First-principles data

Within r²SCAN+rVV10, PtBa₂ (R3̄m) is found to have a density of 5.85 g/cm^3, an energy above the lowest-energy combination of other phases of -19 meV atom⁻¹, a cohesive energy of the solid of 4.19 eV per atom and a D(EF) of 0.44 per eV per atom.